Relaxed structures from a DFT study of Sb on Zn's site in ZnO (P63mc)

They can include metastable forms and reference structures, such as a clean host or a free molecule. Learned potentials proposed many of the starting structures, and made any amorphous part.

A periodic cell (O70SbZn69, charge +1), relaxed in HSE06:
140
Lattice="0 11.2078 -5.2115 8.0885 -8.4059 -5.2115 -8.0885 -8.4059 -5.2115" pbc="T T T"
O 0.013 -9.336 -13.66
O -0.006 -3.716 -13.652
Zn -0.019 -7.481 -13.002
Zn -1.609 -4.678 -13.033
Zn 1.606 -4.635 -12.991
Zn -3.222 -1.929 -13.047
Zn 3.226 -1.858 -13.015
Zn -0.014 -1.848 -13.032
O 0.005 -13.073 -11.056
O -1.585 -10.281 -11.081
O -3.227 -7.421 -11.096
O -1.621 -4.645 -11.058
O -3.268 -1.85 -11.069
O -0.02 -1.842 -11.054
O 1.608 0.932 -11.052
O 4.851 0.93 -11.052
O -1.652 0.953 -11.062
O 1.629 -10.276 -11.036
O -0.008 -7.471 -11.034
O 3.237 -7.472 -11.04
O 1.61 -4.652 -11.02
O 3.229 -1.864 -11.036
O -4.929 0.977 -10.861
Zn -0.012 -14.926 -10.415
Zn -1.616 -12.141 -10.444
Zn 1.619 -12.142 -10.416
Zn 0.016 -9.337 -10.423
Zn -1.611 -6.51 -10.428
Zn 1.618 -6.534 -10.433
Zn -3.241 -3.729 -10.429
Zn -0.012 -3.709 -10.425
Zn 3.236 -3.731 -10.409
Zn -1.64 -0.922 -10.426
Zn 1.608 -0.931 -10.418
Zn 4.853 -0.936 -10.426
Zn -0.005 1.861 -10.426
Zn 3.227 1.865 -10.438
Zn 6.458 1.869 -10.431
Zn -4.875 -0.983 -10.342
Zn -6.57 1.93 -10.318
Zn -3.206 1.913 -10.338
O -3.127 -9.175 -8.573
O -1.649 -12.122 -8.455
O 4.874 -6.556 -8.451
O -4.849 -6.521 -8.451
O -1.579 -6.481 -8.452
O 1.63 -6.545 -8.456
O 6.492 -3.752 -8.457
O -3.24 -3.722 -8.451
O 3.225 1.86 -8.459
O 6.482 1.87 -8.459
O 1.589 4.606 -8.464
O 4.853 4.641 -8.46
O 1.61 -12.139 -8.44
O 0.03 -9.331 -8.445
O 3.26 -9.343 -8.442
O -6.475 -3.734 -8.45
O 0.001 -3.705 -8.449
O 3.245 -3.743 -8.427
O -4.857 -0.938 -8.399
O -1.624 -0.935 -8.447
O 1.624 -0.935 -8.432
O 4.867 -0.936 -8.441
O -0.01 1.837 -8.447
O -6.496 1.894 -8.371
O -3.234 1.876 -8.394
O -4.86 4.678 -8.431
O -1.628 4.664 -8.443
Zn 1.602 -4.678 -7.863
Zn 4.875 -4.688 -7.85
Zn 4.855 0.95 -7.861
Zn -1.558 -10.254 -7.828
Zn 1.644 -10.272 -7.818
Zn 4.872 -10.273 -7.819
Zn 0.012 -7.46 -7.825
Zn 3.245 -7.472 -7.829
Zn -3.192 -7.345 -7.808
Zn -4.855 -4.645 -7.815
Zn -1.61 -4.625 -7.814
Zn -6.481 -1.877 -7.793
Zn -3.229 -1.868 -7.793
Zn 0 -1.851 -7.811
Zn 3.246 -1.869 -7.842
Zn 6.491 -1.885 -7.849
Zn -4.869 0.942 -7.803
Zn -1.62 0.92 -7.795
Zn 1.619 0.934 -7.817
Zn -0.029 3.697 -7.821
Zn 3.228 3.721 -7.83
Zn -3.248 3.753 -7.789
Zn 1.533 6.435 -7.819
Zn -1.639 6.529 -7.816
Sb -4.629 -10.402 -7.744
O 1.579 -4.7 -5.885
O 4.878 -4.692 -5.869
O 1.615 6.538 -5.851
O -6.477 -7.463 -5.831
O -3.247 -7.468 -5.841
O -0.021 -7.484 -5.847
O 3.233 -7.476 -5.85
O 6.481 -7.476 -5.842
O -4.855 -4.67 -5.84
O -1.629 -4.665 -5.836
O -3.219 -1.868 -5.821
O 0.027 -1.865 -5.814
O 3.271 -1.884 -5.834
O -1.607 0.925 -5.823
O 1.634 0.917 -5.819
O -3.238 3.738 -5.819
O 0.002 3.72 -5.843
O 3.23 3.748 -5.85
O -1.614 6.537 -5.839
O 0 9.342 -5.838
Zn 3.223 -3.801 -5.362
Zn 4.907 -0.886 -5.355
Zn 1.653 -0.948 -5.264
Zn 1.607 -6.56 -5.233
Zn 4.853 -6.555 -5.229
Zn -4.858 -6.525 -5.19
Zn -1.616 -6.53 -5.209
Zn -3.244 -3.736 -5.201
Zn -0.004 -3.748 -5.222
Zn -4.843 -0.931 -5.208
Zn -1.606 -0.939 -5.201
Zn -3.232 1.862 -5.216
Zn 0.008 1.859 -5.209
Zn 3.246 1.885 -5.224
Zn -1.61 4.665 -5.221
Zn 1.61 4.661 -5.213
Zn -0.002 7.47 -5.206
O 3.148 -3.907 -3.367
O -3.242 -3.736 -3.224
O -0.011 -3.747 -3.238
O 1.799 -1.034 -3.167
O -1.568 -0.946 -3.222
O 0.035 1.833 -3.229
Zn -0.002 -1.91 -2.584
Zn -1.604 0.927 -2.604
Zn 1.652 0.965 -2.578
Zn 0.011 3.718 -2.609

A periodic cell (O70SbZn69, charge +3), relaxed in HSE06:
140
Lattice="0 11.2078 -5.2115 8.0885 -8.4059 -5.2115 -8.0885 -8.4059 -5.2115" pbc="T T T"
O 0.012 -9.349 -13.645
O -0.011 -3.727 -13.633
Zn -0.045 -7.501 -13.048
Zn -1.632 -4.659 -12.996
Zn 1.618 -4.609 -13.045
Zn -3.211 -1.886 -13.045
Zn 0.005 -1.843 -12.983
Zn 3.23 -1.842 -12.983
O 0.008 -13.053 -11.062
O 0.022 -7.462 -11.105
O 3.214 -7.462 -11.105
O 1.618 -4.695 -11.102
O -3.217 -1.873 -11.066
O -1.607 0.922 -11.063
O 4.842 0.922 -11.063
O -1.608 -10.258 -11.039
O 1.618 -10.271 -11.039
O -3.227 -7.465 -11.04
O -1.606 -4.675 -11.039
O 0.015 -1.872 -11.009
O 3.22 -1.872 -11.01
O 1.618 0.913 -11.031
O -4.825 0.917 -10.942
Sb -6.471 1.872 -10.73
Zn -0.122 -14.832 -10.355
Zn -1.618 -12.118 -10.421
Zn 1.618 -12.122 -10.396
Zn 0.014 -9.323 -10.422
Zn -1.594 -6.541 -10.428
Zn 1.618 -6.539 -10.414
Zn 0.015 -3.752 -10.425
Zn 3.221 -3.752 -10.425
Zn -3.215 -3.748 -10.421
Zn -4.825 -1.092 -10.367
Zn -1.606 -0.941 -10.417
Zn 1.618 -0.935 -10.359
Zn 4.842 -0.94 -10.417
Zn -3.087 1.924 -10.365
Zn 0.016 1.868 -10.43
Zn 3.219 1.868 -10.43
Zn 6.323 1.924 -10.365
O -6.471 1.872 -8.762
O -1.608 -6.543 -8.453
O 1.618 -6.537 -8.454
O 4.844 -6.543 -8.453
O -6.471 -3.737 -8.462
O -1.626 4.667 -8.461
O 4.862 4.667 -8.46
O -1.61 -12.141 -8.443
O 1.618 -12.146 -8.427
O -3.231 -9.331 -8.434
O 0.011 -9.332 -8.449
O 3.225 -9.332 -8.449
O -4.843 -6.534 -8.44
O 0.004 -3.75 -8.446
O 3.232 -3.75 -8.446
O -3.23 -3.728 -8.447
O 6.466 -3.728 -8.447
O -4.865 -0.943 -8.434
O -1.636 -0.924 -8.44
O 4.872 -0.924 -8.44
O -3.236 1.88 -8.431
O -0.014 1.877 -8.448
O 3.25 1.877 -8.448
O 6.472 1.88 -8.432
O -4.842 4.68 -8.422
O 1.618 4.663 -8.448
O 1.618 -0.929 -8.333
Zn -4.745 -10.338 -7.887
Zn -0.05 -1.899 -7.856
Zn 3.286 -1.899 -7.855
Zn 1.618 1 -7.852
Zn -1.583 -10.275 -7.832
Zn 1.618 -10.274 -7.806
Zn 4.819 -10.275 -7.832
Zn -3.21 -7.456 -7.825
Zn 0.01 -7.47 -7.816
Zn 3.225 -7.47 -7.817
Zn -1.619 -4.678 -7.827
Zn 1.618 -4.68 -7.812
Zn 4.854 -4.678 -7.827
Zn -4.845 -4.639 -7.827
Zn -6.471 -1.893 -7.783
Zn -3.232 -1.876 -7.795
Zn 6.467 -1.876 -7.795
Zn -4.809 0.905 -7.836
Zn -1.608 0.933 -7.8
Zn 4.843 0.933 -7.8
Zn -3.222 3.747 -7.785
Zn -0.007 3.746 -7.827
Zn 3.243 3.746 -7.827
Zn -1.642 6.52 -7.834
Zn 1.618 6.511 -7.832
O -4.861 -4.647 -5.85
O -1.636 6.532 -5.855
O -3.253 -7.476 -5.842
O -0.003 -7.478 -5.841
O 3.239 -7.478 -5.841
O 6.488 -7.476 -5.842
O -1.633 -4.667 -5.844
O 1.618 -4.677 -5.833
O 4.869 -4.668 -5.844
O -3.245 -1.852 -5.828
O -0.021 -1.877 -5.816
O 3.257 -1.877 -5.816
O -1.626 0.941 -5.829
O 1.618 0.966 -5.814
O -3.247 3.731 -5.827
O -0.01 3.751 -5.845
O 3.245 3.75 -5.845
O 1.618 6.553 -5.849
O -6.471 -7.434 -5.728
Zn 1.618 -0.929 -5.7
O -0.028 9.323 -5.731
Zn 1.618 -6.552 -5.216
Zn -1.598 -6.528 -5.223
Zn 4.833 -6.528 -5.223
Zn -0.005 -3.768 -5.231
Zn 3.241 -3.768 -5.231
Zn -3.235 -3.712 -5.21
Zn -4.867 -0.917 -5.21
Zn -1.643 -0.915 -5.217
Zn 4.879 -0.915 -5.217
Zn -3.26 1.865 -5.216
Zn -0.029 1.895 -5.224
Zn 3.265 1.895 -5.224
Zn 1.618 4.648 -5.226
Zn -1.639 4.658 -5.209
Zn -0.028 7.314 -5.155
Zn -4.732 -6.426 -5.144
O -3.244 -3.736 -3.232
O 0.003 -3.744 -3.233
O 3.233 -3.744 -3.233
O -1.621 -0.925 -3.224
O -0.01 1.872 -3.229
Zn -0.108 -1.932 -2.675
Zn 1.618 1.064 -2.674
Zn -1.643 0.95 -2.613
Zn -0.008 3.766 -2.615
O 1.618 -0.93 -2.375

A periodic cell (O70SbZn69, charge +2, net moment 1 μB), relaxed in HSE06:
140
Lattice="0 11.2078 -5.2115 8.0885 -8.4059 -5.2115 -8.0885 -8.4059 -5.2115" pbc="T T T"
O 0.006 -9.347 -13.646
O -0.006 -3.725 -13.634
Zn -0.022 -7.488 -13.033
Zn -1.623 -4.665 -13.006
Zn 1.618 -4.637 -13.029
Zn -3.216 -1.886 -13.039
Zn 0.005 -1.849 -12.992
Zn 3.23 -1.849 -12.992
O -0.002 -13.044 -11.057
O 0.012 -7.469 -11.077
O 3.223 -7.47 -11.077
O 1.618 -4.685 -11.073
O -3.214 -1.885 -11.062
O -1.596 0.926 -11.056
O 4.831 0.926 -11.057
O -1.611 -10.261 -11.045
O 1.617 -10.271 -11.042
O -3.23 -7.465 -11.049
O -1.608 -4.678 -11.042
O 0.013 -1.87 -11.015
O 3.223 -1.87 -11.015
O -4.761 0.877 -11.014
O 1.618 0.918 -11.031
Sb -6.472 1.874 -10.71
Zn -0.09 -14.849 -10.371
Zn -1.623 -12.12 -10.417
Zn 1.617 -12.127 -10.402
Zn 0.01 -9.332 -10.419
Zn -1.6 -6.542 -10.424
Zn 1.618 -6.541 -10.417
Zn -3.218 -3.752 -10.421
Zn 0.008 -3.747 -10.423
Zn 3.227 -3.747 -10.423
Zn -4.825 -1.058 -10.382
Zn -1.611 -0.938 -10.42
Zn 1.618 -0.934 -10.371
Zn 4.846 -0.938 -10.42
Zn -3.12 1.906 -10.381
Zn 0.016 1.872 -10.426
Zn 3.219 1.872 -10.426
Zn 6.355 1.906 -10.381
O -6.471 1.872 -8.598
O -4.837 -6.524 -8.453
O 1.618 -6.539 -8.45
O -6.471 -3.736 -8.456
O -1.627 4.664 -8.457
O 1.618 4.666 -8.45
O 4.862 4.664 -8.457
O -1.612 -12.14 -8.439
O 1.618 -12.143 -8.43
O -3.221 -9.329 -8.448
O 0.01 -9.335 -8.444
O 3.225 -9.335 -8.445
O -1.612 -6.542 -8.448
O 4.847 -6.543 -8.448
O -3.23 -3.729 -8.448
O 0 -3.746 -8.442
O 3.235 -3.746 -8.442
O 6.465 -3.729 -8.448
O -4.86 -0.941 -8.435
O -1.63 -0.927 -8.44
O 1.618 -0.93 -8.353
O 4.866 -0.927 -8.44
O -3.238 1.874 -8.434
O -0.009 1.876 -8.444
O 3.244 1.876 -8.444
O 6.473 1.874 -8.434
O -4.848 4.681 -8.422
Zn -4.755 -10.332 -7.893
Zn -1.59 -10.274 -7.824
Zn 1.618 -10.275 -7.804
Zn 4.825 -10.274 -7.824
Zn -3.221 -7.46 -7.82
Zn 0.007 -7.471 -7.818
Zn 3.229 -7.472 -7.818
Zn -1.622 -4.678 -7.825
Zn 1.618 -4.68 -7.822
Zn 4.857 -4.678 -7.825
Zn -4.846 -4.642 -7.821
Zn -6.471 -1.883 -7.793
Zn -3.235 -1.873 -7.803
Zn -0.041 -1.892 -7.848
Zn 3.276 -1.892 -7.848
Zn 6.47 -1.873 -7.803
Zn -4.832 0.917 -7.821
Zn -1.614 0.936 -7.81
Zn 4.849 0.936 -7.81
Zn 1.618 0.986 -7.844
Zn -3.231 3.741 -7.795
Zn -0.006 3.748 -7.827
Zn 3.241 3.748 -7.827
Zn -1.638 6.52 -7.828
Zn 1.618 6.52 -7.827
O -1.64 6.521 -5.851
O -3.247 -7.472 -5.84
O -0.002 -7.474 -5.84
O 3.237 -7.474 -5.84
O 6.481 -7.472 -5.84
O -6.471 -7.351 -5.801
O -1.631 -4.669 -5.844
O 1.618 -4.675 -5.843
O 4.866 -4.669 -5.844
O -4.852 -4.637 -5.845
O -3.242 -1.855 -5.833
O -0.017 -1.875 -5.816
O 3.252 -1.875 -5.815
O -1.624 0.941 -5.838
O 1.618 0.958 -5.813
O -3.246 3.728 -5.83
O -0.006 3.749 -5.848
O 3.241 3.749 -5.848
O 1.617 6.544 -5.846
O -0.094 9.282 -5.802
Zn 1.618 -0.93 -5.616
Zn -1.605 -6.531 -5.221
Zn 1.617 -6.546 -5.217
Zn 4.84 -6.531 -5.221
Zn -4.763 -6.443 -5.159
Zn -0.005 -3.769 -5.232
Zn 3.24 -3.769 -5.232
Zn -3.231 -3.714 -5.205
Zn -4.864 -0.926 -5.208
Zn -1.645 -0.914 -5.22
Zn 4.88 -0.914 -5.22
Zn -3.253 1.864 -5.212
Zn -0.029 1.895 -5.226
Zn 3.264 1.895 -5.226
Zn -1.636 4.654 -5.21
Zn 1.617 4.655 -5.22
Zn -0.029 7.347 -5.17
O -0.002 -3.755 -3.246
O 3.237 -3.755 -3.246
O -3.241 -3.734 -3.228
O -1.632 -0.924 -3.237
O -0.017 1.882 -3.242
Zn -0.098 -1.927 -2.682
Zn 1.618 1.055 -2.68
Zn -1.632 0.945 -2.609
Zn -0.007 3.764 -2.609
O 1.618 -0.93 -2.479

A periodic cell (O70SbZn69, charge +3), relaxed in HSE06:
140
Lattice="0 11.2078 -5.2115 8.0885 -8.4059 -5.2115 -8.0885 -8.4059 -5.2115" pbc="T T T"
O 0.002 -9.335 -13.67
O 0.016 -3.734 -13.658
Zn 0.003 -7.477 -13.013
Zn -1.608 -4.675 -13.015
Zn 1.618 -4.671 -12.997
Zn -3.215 -1.887 -13.041
Zn 0.011 -1.86 -12.995
Zn 3.225 -1.86 -12.995
O 0.017 -13.081 -11.064
O -1.598 -10.281 -11.06
O 1.618 -10.287 -11.064
O 0.012 -7.48 -11.05
O 3.224 -7.48 -11.05
O -3.231 -1.854 -11.067
O -4.853 0.947 -11.073
O -3.21 -7.479 -11.044
O -1.609 -4.667 -11.049
O 1.618 -4.673 -11.042
O 0.007 -1.865 -11.028
O 3.229 -1.865 -11.028
O -1.619 0.944 -11.046
O 1.618 0.933 -11.012
O 4.855 0.944 -11.047
Zn -0.108 -14.877 -10.361
Zn -1.622 -12.129 -10.413
Zn 1.618 -12.12 -10.383
Zn 0.014 -9.342 -10.416
Zn -1.583 -6.53 -10.435
Zn 1.618 -6.538 -10.413
Zn -3.208 -3.713 -10.444
Zn 0.008 -3.735 -10.415
Zn 3.228 -3.735 -10.415
Zn -4.843 -0.95 -10.426
Zn -1.613 -0.929 -10.429
Zn 1.618 -0.933 -10.388
Zn 4.849 -0.929 -10.429
Zn -6.47 1.739 -10.37
Zn -3.224 1.859 -10.401
Zn 0.001 1.865 -10.398
Zn 3.235 1.865 -10.398
Zn 6.46 1.859 -10.401
O -3.233 -9.342 -8.456
O -1.606 -6.528 -8.453
O 4.842 -6.528 -8.454
O -6.471 -3.741 -8.464
O -3.222 -3.732 -8.462
O 6.458 -3.732 -8.463
O -4.855 -0.929 -8.459
O -6.47 1.881 -8.456
O -1.638 4.661 -8.454
O 1.618 4.667 -8.453
O 4.874 4.661 -8.453
O -1.606 -12.147 -8.444
O 1.618 -12.137 -8.427
O 0.007 -9.338 -8.44
O 3.229 -9.338 -8.441
O -4.906 -6.569 -8.433
O 1.618 -6.534 -8.441
O 0.001 -3.737 -8.44
O 3.235 -3.737 -8.44
O -1.623 -0.929 -8.448
O 1.618 -0.929 -8.384
O 4.859 -0.93 -8.448
O -3.252 1.871 -8.442
O -0.004 1.868 -8.394
O 3.24 1.868 -8.394
O 6.488 1.871 -8.442
O -4.868 4.672 -8.447
Zn -4.722 -10.38 -7.795
Zn -1.578 -10.29 -7.809
Zn 1.618 -10.269 -7.783
Zn 4.814 -10.29 -7.81
Zn -3.082 -7.535 -7.788
Zn 0.024 -7.476 -7.812
Zn 3.212 -7.476 -7.812
Zn -1.605 -4.662 -7.817
Zn 1.618 -4.67 -7.823
Zn 4.84 -4.662 -7.817
Zn -4.83 -4.505 -7.785
Zn -0.022 -1.879 -7.839
Zn 3.258 -1.879 -7.839
Zn -6.471 -1.835 -7.82
Zn -3.234 -1.849 -7.825
Zn 6.47 -1.849 -7.824
Zn -4.856 0.929 -7.802
Zn -1.645 0.928 -7.834
Zn 1.618 0.94 -7.831
Zn 4.881 0.928 -7.833
Zn -3.244 3.731 -7.803
Zn -0.007 3.762 -7.843
Zn 3.243 3.762 -7.843
Zn -1.638 6.519 -7.83
Zn 1.618 6.523 -7.829
O -6.47 -7.473 -5.997
O -3.253 -7.48 -5.854
O 6.49 -7.48 -5.854
O -4.87 -4.675 -5.852
O -1.622 6.552 -5.856
O 1.618 6.559 -5.853
O 0 9.353 -5.861
O -0.006 -7.483 -5.833
O 3.242 -7.483 -5.833
O -1.641 -4.682 -5.843
O 1.618 -4.678 -5.843
O 4.877 -4.682 -5.843
O -3.254 -1.875 -5.849
O -0.023 -1.882 -5.834
O 3.259 -1.882 -5.833
O -1.642 0.927 -5.833
O -3.243 3.739 -5.838
O -0.005 3.764 -5.841
O 3.241 3.764 -5.841
O 1.618 0.937 -5.713
Zn 1.618 -0.996 -5.41
Zn -0.055 1.902 -5.403
Zn 3.29 1.902 -5.403
Zn -1.603 -6.541 -5.211
Zn 1.618 -6.547 -5.225
Zn 4.839 -6.541 -5.211
Zn -0.008 -3.77 -5.24
Zn 3.244 -3.77 -5.24
Zn -3.231 -3.723 -5.202
Zn -4.867 -0.936 -5.205
Zn -1.647 -0.947 -5.235
Zn 4.883 -0.947 -5.234
Zn -3.27 1.877 -5.224
Zn -1.644 4.693 -5.233
Zn 1.618 4.699 -5.241
Zn -0.01 7.456 -5.214
Zn -4.745 -6.471 -5.15
O 0 -3.757 -3.256
O 3.236 -3.757 -3.256
O -3.246 -3.741 -3.233
O -1.62 -0.936 -3.245
O 1.618 -0.873 -3.224
O 0.054 1.837 -3.222
Sb 1.618 0.933 -2.684
Zn -0.131 -1.975 -2.584
Zn -1.771 0.871 -2.576
Zn -0.022 3.9 -2.574

A periodic cell (O70SbZn69, charge +2, net moment 1 μB), relaxed in HSE06:
140
Lattice="0 11.2078 -5.2115 8.0885 -8.4059 -5.2115 -8.0885 -8.4059 -5.2115" pbc="T T T"
O 0.016 -9.338 -13.654
O 0.011 -3.74 -13.654
Zn 0.008 -7.479 -13.015
Zn -1.597 -4.688 -13.036
Zn 1.628 -4.662 -13.001
Zn -3.141 -1.956 -13.015
Zn 0.028 -1.879 -13.023
Zn 3.238 -1.866 -13.005
O 0.016 -13.08 -11.054
O -3.228 -7.448 -11.056
O -1.611 -4.66 -11.061
O -3.234 -1.861 -11.063
O -4.851 0.934 -11.1
O -1.628 0.929 -11.058
O -1.594 -10.281 -11.05
O 1.629 -10.281 -11.047
O 0.008 -7.472 -11.046
O 3.239 -7.475 -11.04
O 1.625 -4.668 -11.032
O 0.001 -1.86 -11.047
O 3.238 -1.869 -11.025
O 1.617 0.926 -11.045
O 4.86 0.926 -11.045
Zn -0.001 -14.935 -10.415
Zn -1.595 -12.151 -10.437
Zn 1.631 -12.145 -10.416
Zn 0.028 -9.336 -10.429
Zn -1.596 -6.521 -10.436
Zn 1.626 -6.537 -10.417
Zn -3.225 -3.748 -10.423
Zn 0.006 -3.731 -10.427
Zn 3.239 -3.735 -10.398
Zn -4.851 -1.029 -10.37
Zn -1.608 -0.941 -10.408
Zn 1.621 -0.937 -10.406
Zn 4.855 -0.937 -10.406
Zn -6.547 1.917 -10.364
Zn -3.154 1.917 -10.364
Zn 0.013 1.865 -10.423
Zn 3.238 1.862 -10.433
Zn 6.464 1.865 -10.422
O -3.206 -9.321 -8.456
O -4.85 -6.538 -8.456
O -1.599 -6.525 -8.456
O -6.467 -3.733 -8.452
O -3.234 -3.732 -8.452
O -0.013 1.858 -8.45
O 3.238 1.864 -8.452
O 6.49 1.858 -8.45
O 1.615 4.642 -8.461
O 4.861 4.643 -8.461
O -1.614 -12.144 -8.45
O 1.625 -12.143 -8.44
O 0.021 -9.333 -8.449
O 3.239 -9.337 -8.44
O 1.622 -6.539 -8.441
O 4.855 -6.539 -8.441
O 0 -3.73 -8.448
O 3.239 -3.733 -8.406
O 6.477 -3.731 -8.448
O -4.85 -0.928 -8.441
O -1.628 -0.933 -8.443
O 1.618 -0.934 -8.413
O 4.86 -0.934 -8.413
O -6.459 1.87 -8.434
O -3.241 1.87 -8.434
O -4.85 4.672 -8.431
O -1.623 4.666 -8.443
Sb -4.846 -10.282 -7.875
Zn -1.5 -10.313 -7.797
Zn 1.641 -10.279 -7.812
Zn 4.837 -10.279 -7.812
Zn 0.014 -7.466 -7.817
Zn 3.239 -7.472 -7.821
Zn -3.208 -7.35 -7.795
Zn -1.612 -4.651 -7.82
Zn 1.605 -4.678 -7.836
Zn 4.872 -4.678 -7.836
Zn -4.85 -4.647 -7.818
Zn -6.468 -1.874 -7.802
Zn -3.233 -1.873 -7.802
Zn -0.015 -1.871 -7.831
Zn 3.239 -1.865 -7.825
Zn 6.492 -1.871 -7.831
Zn -4.85 0.932 -7.79
Zn -1.619 0.927 -7.803
Zn 1.616 0.951 -7.838
Zn 4.861 0.951 -7.838
Zn -3.24 3.744 -7.79
Zn -0.015 3.717 -7.824
Zn 3.238 3.723 -7.826
Zn 1.527 6.449 -7.803
Zn -1.641 6.526 -7.812
O 1.621 6.544 -5.851
O -6.458 -7.476 -5.844
O -3.243 -7.475 -5.844
O -0.015 -7.482 -5.842
O 3.238 -7.478 -5.842
O 6.491 -7.482 -5.842
O -4.85 -4.68 -5.846
O -1.628 -4.674 -5.843
O 1.6 -4.684 -5.841
O 4.877 -4.684 -5.84
O -3.24 -1.875 -5.835
O -0.016 -1.874 -5.837
O 3.24 -1.868 -5.773
O -1.619 0.934 -5.834
O 1.617 0.957 -5.843
O -3.237 3.738 -5.821
O -0.001 3.745 -5.85
O 3.238 3.751 -5.848
O -1.613 6.545 -5.836
O 0.016 9.335 -5.846
Zn 3.238 -3.791 -5.355
Zn 1.577 -0.907 -5.348
Zn 4.902 -0.905 -5.349
Zn 1.614 -6.564 -5.232
Zn 4.863 -6.564 -5.232
Zn -4.85 -6.524 -5.183
Zn -1.611 -6.529 -5.203
Zn -3.243 -3.739 -5.205
Zn -0.017 -3.745 -5.226
Zn -4.85 -0.935 -5.203
Zn -1.639 -0.93 -5.217
Zn -3.237 1.868 -5.205
Zn -0.015 1.884 -5.224
Zn 3.239 1.889 -5.231
Zn -1.617 4.674 -5.215
Zn 1.613 4.657 -5.212
Zn -0.004 7.465 -5.196
O 3.237 -3.779 -3.25
O -3.238 -3.737 -3.228
O 0 -3.739 -3.238
O -1.631 -0.928 -3.237
O 1.601 -0.921 -3.241
O -0.011 1.879 -3.244
Zn -0.11 -1.908 -2.586
Zn -1.624 0.939 -2.606
Zn 1.598 1.054 -2.583
Zn 0 3.753 -2.608
